Ru thermal ALD on Ru(0001) with RuOF4 as the precursor and (CH3)3CNH2 as the co-reactant, doses: 10 Pa for 2 s then 100 Pa for 10 s, with 5 s purges
functional: a mean-field microkinetic model on RPBE//rev-vdW-DF2 (worse than guessing on published processes)
remark: this model missed its lab check; no growth of Ru, with solid RuO2 favoured; that may be false, as this functional puts deposition too far uphill
net Ru growth per cycle (100 °C): 0.00 atoms/nm²
net Ru growth per cycle (200 °C): 0.00 atoms/nm²
net Ru growth per cycle (300 °C): 0.00 atoms/nm²